r2SCAN+rVV10 run on Br₅CdRbTl₂ (I4/mcm, tetragonal) finished: electric field gradient (EFG) V_zz at cadmium nuclei = -3.14 ×10²¹ V/m², Cd quadrupolar asymmetry parameter η_Q = 0.00